[r2SCAN, of the electrons alone, at long wavelengths] BO5SiSm (P31): n = 1.798, birefringence = 0.026
[r2SCAN, of the electrons alone, at long wavelengths] O6Pr2RhSc (Pmc21): n = 2.554, birefringence = 0.336
[r2SCAN, of the electrons alone] LiO2Tl (I41/amd): n = 2.439, birefringence = 0.156
[r2SCAN, of the electrons alone, at long wavelengths] Na2O4Te (Imma): n = 1.674, birefringence = 0.275
[r2SCAN, of the electrons alone, at long wavelengths] hexagonal LiSbZn (P63mc): n = 3.800, birefringence = 0.159
[r2SCAN, of the electrons alone, at long wavelengths] F20GaLu3Zr2 (P1): n = 1.490, birefringence = 0.009
[r2SCAN, of the electrons alone, at long wavelengths] Ge2PdPtSe2 (P21): n = 4.972, birefringence = 0.118
[r2SCAN, of the electrons alone, at long wavelengths] Na7(HPO4)2(PO4) (Pc): n = 1.470, birefringence = 0.037
[PBEsol, of the electrons alone, at long wavelengths] BaNbO2N (P4mm): n = 2.498, birefringence = 0.069
[r2SCAN, of the electrons alone, at long wavelengths] NaAl(SO4)2 (P-4): n = 1.458, birefringence = 0.004
[r2SCAN, of the electrons alone, at long wavelengths] Li3H2F (P-3m1): n = 1.722, birefringence = 0.080
[r2SCAN, of the electrons alone, at long wavelengths] AlB2O12P3 (C2): n = 1.608, birefringence = 0.014